r2SCAN+rVV10 run on La4IrPTe2 (P2/m, No. 10) finished: nearest neighbours (La–Ir) = 2.82 Å, nearest neighbours (La–P) = 2.96 Å, nearest neighbours (La–Te) = 3.25 Å
r2SCAN+U run on Bi2CoRhO6 (P21/c, No. 14) finished: nearest neighbours (Rh–O) = 2.00 Å, nearest neighbours (Co–O) = 2.06 Å, nearest neighbours (Bi–O) = 2.27 Å
DFT-r2SCAN run on CaPt2GaSi (P4/nmm) finished: nearest neighbours (Pt–Si) = 2.35 Å, nearest neighbours (Pt–Ga) = 2.57 Å, nearest neighbours (Ca–Pt) = 3.16 Å
DFT-r2SCAN run on Y3HfRu4 (P4/mmm, No. 123) finished: nearest neighbours (Hf–Ru) = 2.80 Å, nearest neighbours (Y–Ru) = 2.90 Å